Calculated properties

Crystal  Case  Method  Remark  Energy relative to the bulk rutile (P42/mnm) phase without strain [meV per cation]  Energy of the equally strained crystal that it was cut from relative to the bulk rutile (P42/mnm) phase without strain [meV per cation]
free-standing brookite TiO2(100) slab with 6 cation layers  orientation referred to a 9.2 Å × 5.4 Å × 5.1 Å cell, in-plane strain εxx = εyy = +2%, uncovered faces  one-shot HSE06 on r2SCAN+rVV10 orbitals and geometries  not checked against measurements; these methods wrongly put other TiO2 phases below rutile  226.6  -15.3